Calculations on a surface Ru atom (bonded to 9 Ru, and to Cl of the adsorbate; level with the adsorbate-free surface's top heavy atom; one of 6 alike) beside reacted InCl3 (split into ClIn (on Ru) and 2 × Cl (on Ru)) on bare Ru(0001) (coverage 0.99 per nm²) with RPBE ΔSCF on r2SCAN+rVV10 geometries (remark: its lab check passed, but had no case like this; other products may be lower) yield a Ru 3d5/2 core-electron binding energy (CEBE) from EF on a scale anchored to one measured line of 279.74 eV and a Ru 3d5/2 CLS relative to the substrate component of -0.25 eV.
Calculations on a surface Ru atom (bonded to H, 6 Al and 4 Ru, and to Si of the adsorbate; 0.1 Å above the adsorbate-free surface's top heavy atom) beside reacted SiH2I2 (split into SiH (on Ru), H (on Ru), I (on Ru) and I (on Al and Ru)) on clean (110) surface of RuAl (adsorbate coverage of 1.00 per nm²) with r2SCAN ΔSCF on r2SCAN+rVV10 geometries (remark: its lab check passed, but had no case like this; its calibration, in a metal, may not carry over; other products may be lower) yield a Ru 3d5/2 core-electron binding energy (CEBE) from EF on a scale anchored to one measured line of 279.06 eV.